Computed values

[B2GP-PLYP-D3(BJ)//ωB97X-D3(BJ)] the gas-phase dissociative ionization e⁻ + IrCp(CO)(NH3) → IrCp(CO) + NH3⁺ + 2 e⁻ (remark: not checked against measurements; a ground state's spin is unsure): thermochemical threshold at 0 K = 11.78 eV
[RPBE ΔSCF on r2SCAN+rVV10 geometries] clean NiAl(110) slab, F atom (bonded to C; one of 2 alike) of intact adsorbed CF2, adsorbed at a surface density of 1.08 × 10¹⁴ per cm² (remark: its lab check passed, but had no case like this; at best metastable, as a reacted form is lower): F 1s BE (vs. EF, one-point calibration to experiment) = 686.76 eV